First-principles data

- InGaZnO<sub>4</sub> (amorphous), O atom (bonded to 2 In and 1 Ga; 3.11 Å from the defect) at an O vacancy (charge +2; the missing O was bonded to 2 In and 1 Zn; nearest metals In at 2.2 Å, Ga at 2.4 Å, Zn at 2.7 Å, Ga at 3.0 Å and In at 3.0 Å): r²SCAN (remark: not checked against measurements; a learned potential made the glass; without the cell's charged background, about 0.2 eV higher per unit of positive charge; with the core hole its sign may differ) initial-state contribution to the O 1s binding energy shift from the average over O atoms in the defect-free film 0.38 eV, initial-state O 1s core-level shift (CLS) from the same atom's binding energy in the pristine structure 0.13 eV
- gas-phase dissociative ionization e⁻ + SnMe2(OMe) → SnMe(OMe)⁺ + CH3 + 2 e⁻: B2GP-PLYP-D3(BJ)//ωB97X-D3(BJ) (remark: not checked against measurements) thermochemical threshold E<sub>th</sub>(0 K) 9.17 eV
- SiCl<sub>4</sub> adsorbed on bare TiSi<sub>2</sub>(001), Strukturbericht type C54, intact molecule, surface coverage 0.64 nm^-2: optB88-vdW (remark: the thin slab distorts; the surface is metastable, as it has a lower form; at best metastable, as a reacted form is lower in r2SCAN+rVV10) shortest interfacial Cl-Ti bond, adsorbate Cl to substrate Ti 2.76 angstrom
- P42/nmc-phase HfO<sub>2</sub> whose cation sites are 12.5% Cr and whose O sites are 3.12% vacant, the vacancies compensating the dopant, relaxed lattice parameters and positions (zero stress), one Hf<sub>28</sub>Cr<sub>4</sub>O<sub>62</sub> SQS, no configurational averaging: r2SCAN+rVV10 (remark: not checked against measurements; the tetragonal cell is distorted, and is tetragonal only on average) pseudocubic short-axis length 5.026 angstrom, median of the three pseudocubic lattice parameters 5.063 angstrom, max(a<sub>pc</sub>, b<sub>pc</sub>, c<sub>pc</sub>) 5.109 angstrom
- alpha-Al2O3 (R-3c), vacancy of O next to a vacancy of O, charge +1, spin 1/2, about Ci symmetry, nucleus: O with 4 Al at 1.83 to 2.01 Å, 3.57 Å from the atom with the most spin, mean of 2 alike: HSE06 ¹⁷O principal hyperfine coupling constant (smallest in magnitude) -6.18 MHz, oxygen-17 hyperfine interaction tensor eigenvalue with the middle absolute value -6.25 MHz, largest-magnitude principal value of the ¹⁷O hyperfine tensor -11.1 MHz, core contribution to the ¹⁷O Fermi contact term 1.09 MHz
- hexagonal wurtzite Al<sub>0.67</sub>Sc<sub>0.33</sub>N(0001) slab between the Ta-terminated (111) surfaces of two TaC electrodes shorted together, 8 cation layers thick, ordered alloy with minority cations in zigzag chains, rock-salt TaC strained to match the film, abrupt interfaces, single domain: r2SCAN+rVV10 (remark: not checked against measurements) algebraically smaller principal strain of the electrode made commensurate with the film (compression negative) 3.3 %, maximum in-plane principal strain applied to the electrode to match the film (positive for tension) 3.8 %
- amorphous indium-zinc oxide (1:5 In:Zn), Zn atom (neighbours O at 1.90, 2.01, 2.02 and 2.11 Å; nearest metal Zn at 2.79 Å), pristine, quenched model 1: LAK ΔSCF on r2SCAN geometries (remark: not checked against measurements; a learned potential made the glass) Zn 2p chemical shift in binding energy, referenced to the average of all Zn sites in the defect-free film 0.27 eV
- [Ag(NH<sub>2</sub>OH)(OH)] (solvent: water), linear, singlet, ligand bound by 1 amine N, protonated at O on N; ligand, in any protonation state: hydroxylamine: ωB97M-V/SMD//B3LYP-D4 with 12 explicit outer waters net IAO charge on the outer-sphere waters -0.12 e
- AlN (P63mc), In on Al's site at the I2 stacking fault on (0001), charge 0: r²SCAN Q<sub>Bader</sub>(In), site nearest the fault plane 1.52 e, nearest-neighbor distance of In on the site nearest the fault plane 2.096 angstrom, Q<sub>Bader</sub>(In), far from the fault 1.56 e, shortest bond length of In in the bulk-like region away from the fault 2.093 angstrom, V<sub>rel</sub> (far from the fault) 8.9 Å^3
- SiOCN glass (H atomic fraction 11%, model stoichiometry Si<sub>40</sub>O<sub>40</sub>N<sub>18</sub>C<sub>10</sub>H<sub>14</sub>), reaction Si-N + H2 → Si-H + H-N of one molecule with one Si-N bond, single representative site, bond length 1.77 Å, nearest neighbors 1 O, 2 N and 1 C for the attacked Si and 3 Si for the leaving N, Si–N–Si angles of 107° and 122° with the breaking bond: r2SCAN on r2SCAN+rVV10 geometries (remark: barely checked against measurements; the glass is a bond-switching model; probably about 0.2 eV too low, to judge by coupled cluster on molecules; the attacked bond doesn't fully break) energy of the activated complex relative to the free gas and the bare glass 2.59 eV, activation energy E<sub>a</sub> from the lowest-energy pre-reaction state at the bond 1.14 eV
- bimolecular gas-phase abstraction step SiCl<sub>3</sub> + WOCl<sub>4</sub> → SiCl<sub>4</sub> + WOCl<sub>3</sub>: collision theory for hard spheres 5 Å across (remark: not checked against measurements; no saddle was found, and the real rate may be far lower; one step's saddle wasn't found in DFT) log10 k<sub>∞</sub> at 100 °C (upper limit, k<sub>∞</sub> in cm³ molecule⁻¹ s⁻¹) -9.6, log10 k<sub>∞</sub> at 200 °C (upper limit, k<sub>∞</sub> in cm³ molecule⁻¹ s⁻¹) -9.6, log10 k<sub>∞</sub> at 300 °C (upper limit, k<sub>∞</sub> in cm³ molecule⁻¹ s⁻¹) -9.6, log10 k<sub>∞</sub> at 400 °C (upper limit, k<sub>∞</sub> in cm³ molecule⁻¹ s⁻¹) -9.5
- W-doped monoclinic Hf<sub>0.5</sub>Zr<sub>0.5</sub>O<sub>2</sub> (P21/c) with 6.25% of cation sites doped and charge-compensating cation vacancies on 3.12% of cation sites, relaxed lattice parameters and positions (zero stress), one Zr<sub>15</sub>Hf<sub>14</sub>W<sub>2</sub>O<sub>64</sub> SQS, no configurational averaging: LDA (remark: not checked against measurements) one third of the trace of the optical dielectric tensor 5.28
- the reaction Ru(CH2CHCHCH)* → Ru* + CH2CHCHCH* on Ru(10-11): optB88-vdW//rev-vdW-DF2 (remark: the same calculation in rev-vdW-DF2 missed its lab check; the barrier may be too low, as DFT didn't follow the whole path) E<sub>TS</sub> − E<sub>IS</sub>, with the adsorbed reactant as initial state 0.72 eV
- isolated neutral Sb–Pt diatomic system, lowest state found, impact parameter b = 0, vs. E<sub>cm</sub>: scalar-relativistic Hartree-Fock (remark: not checked against measurements; lacks spin-orbit coupling, which matters here) internuclear separation at closest approach for E = 1 eV 2.107 angstrom, internuclear separation at closest approach for E = 3 eV 1.984 angstrom, internuclear separation at closest approach for E = 10 eV 1.771 angstrom, internuclear separation at closest approach for E = 30 eV 1.546 angstrom, internuclear separation at closest approach for E = 100 eV 1.274 angstrom
- bare Pt(111), reaction HfCl4 → HfCl3* + Cl* at a full inhibitor layer of acetylacetone (enol) (bound by Hacac → C5H7O2* + ½ H2; 2.4 per nm²), 1.67 nm² cell, gas at 10 Pa: transition-state theory on optB88-vdW//r2SCAN+rVV10 (remark: not checked against measurements; the product can fall back, so it assumes a further step that takes 1 s; with estimated vibrations) log10 of the net turnover frequency in s⁻¹ at 150 °C, neglecting competing reactions -8.0, log10 of the net turnover frequency in s⁻¹ at 250 °C, neglecting competing reactions -8.8, log10 of the net turnover frequency in s⁻¹ at 350 °C, neglecting competing reactions -9.4
- substitutional N at the O site in a-InGaZnO with In:Ga:Zn = 1:2:1, site average: HSE06 (remark: a learned potential made the glass; not checked against measurements, and a related check on crystals missed; the RPA puts such levels lower in energy) (+1/-1) charge transition level below the CBM 0.98 eV
- isolated neutral Ni–Hf diatomic system, lowest-energy state found, with respect to the isolated atoms: scalar-relativistic PBE0 (remark: not checked against measurements; lacks spin-orbit coupling, which matters here) interaction potential at an internuclear distance of 1 Å 129.4 eV, interaction potential at an internuclear distance of 1.1 Å 76.60 eV, interaction potential at an internuclear distance of 1.2 Å 44.97 eV, interaction potential at an internuclear distance of 1.3 Å 25.97 eV, interaction potential at an internuclear distance of 1.4 Å 14.54 eV, interaction potential at an internuclear distance of 1.5 Å 7.580 eV
- m-HfO<sub>2</sub>, La<sub>Hf</sub>–v<sub>O</sub> complex, charge 0, spin 1/2, on the O site with 3 Hf at a mean 2.08 Å, about C1 symmetry, nucleus: O with 4 Hf at 2.12 to 2.29 Å, 2.12 Å from the atom with the most spin: HSE06 ¹⁷O principal hyperfine coupling constant (smallest in magnitude) -16.8 MHz, oxygen-17 hyperfine interaction tensor eigenvalue with the middle absolute value -16.8 MHz, largest-magnitude principal value of the ¹⁷O hyperfine tensor -22.7 MHz, core contribution to the ¹⁷O Fermi contact term 1.24 MHz
- adsorbed CH<sub>3</sub>C(O)CHC(CH<sub>2</sub>)O on Rh(111) with preadsorbed B at 23.5 atoms/nm², in-plane cell area 1.57 nm²: rev-vdW-DF2 (remark: this method missed its lab check on clean surfaces; the surface itself rearranges; the layer has a lower arrangement that the search missed; the search may have missed a lower arrangement of the layer; the clean surface's cell may differ in width) ΔE<sub>ads</sub> relative to the clean surface (positive = weaker adsorption) -2.06 eV
- non-crystalline SiCN hydrogenated to 21 at.% H (cell formula Si<sub>46</sub>N<sub>32</sub>C<sub>26</sub>H<sub>28</sub>), one H2 molecule, bottleneck of one simulation box, ring composition Si6C4N2, nearest atom of the unperturbed glass 1.34 Å from the center, minimum guest–host separation r(H···H) = 1.66 Å: r2SCAN on r2SCAN+rVV10 geometries (remark: not checked against measurements; the glass is a bond-switching model; for the intact gas, which may also react with the glass) bottleneck energy of the easiest permeation path through the glass, relative to the permeant in vacuum 1.77 eV, activation energy for diffusion, from the most stable site to the top of the easiest path through the glass 1.83 eV
- gaseous MoCl2(OMe)⁻, quintet, anion of: dichloro(methoxo)molybdenum: ωB97M-V//ωB97X-D3(BJ) ΔE<sub>elec</sub>(triplet − quintet) 0.47 eV
- clean Si0.5Ge0.5(001)-2×1, band of the rock of AsH2 bonded to Si (one mode per cell) at the reacting site after the step AsH3(g) → AsH2* + H* (at the two atoms of one dimer (bare Si and bare Si)), 2.5 nm² cell: PBEsol (remark: the product may have lower forms) harmonic frequency 602 cm^-1
- gaseous Hf(OMe)4, name: tetramethoxohafnium: ωB97M-V//ωB97X-D3(BJ) contribution of oxygen 2p atomic orbitals to the molecular orbital that loses an electron on vertical ionization 79 %, contribution of hydrogen 1s atomic orbitals to the molecular orbital that loses an electron on vertical ionization 14 %, contribution of carbon 2p atomic orbitals to the molecular orbital that loses an electron on vertical ionization 6 %, √⟨r²⟩ of the orbital emptied upon vertical ionization 2.5 angstrom
- MoF4 adsorbed on Si-terminated tetragonal MoSi2(112): optB88-vdW//rev-vdW-DF2 (remark: the same calculation in rev-vdW-DF2 missed its lab check; some starts fell apart, so it may be short-lived) adsorption energy E<sub>ads</sub> (negative = bound) -3.02 eV, formation energy, ΔE<sub>form</sub>, using solid Mo, HF gas and H<sub>2</sub> gas as references -3.04 eV